First-principles data

Mo2SeTe3 [P-6m2], -0.5% biaxial strain in the (0001) plane
functional: DFT (PBE)
theoretical minimum direct band gap: 0.621 eV

orthorhombic ZrTi2Si2Ge [Cmmm, No. 65], 10 GPa
functional: DFT (PBE)
mean density of states in a window of roughly ±0.2 eV centred on E_F: 0.518 states/eV per atom

MnNi2Cl6, sheet
functional: DFT (PBEsol)
ionization potential (IP): 5.9 eV

orthorhombic AgCu3O2 [Cmce, No. 64], (001) plane strained biaxially by +2%
functional: DFT (r2SCAN)
cell volume per atom: 14 Å3/atom